Simulation summary

We ran PBEsol on Na2Li2SSe (R3m) and found that its lowest ω_opt(Γ) (< 0 if imaginary) is 82.94 1/cm.